formula	symmetry	case	method	quadrupole coupling eQVzz/h of ²⁷Al [MHz]	net spin on the atom (in its Voronoi cell) [electrons]
alpha-Al2O3	R-3c	Mg at the Al position neighboring Zr at the Al position, charge -1, spin 1/2, about C1 symmetry, nucleus: Al with 6 O at 1.80 to 2.00 Å, 3.27 Å from the atom with the most spin	PBEsol on HSE06 geometries	-4.24	0.007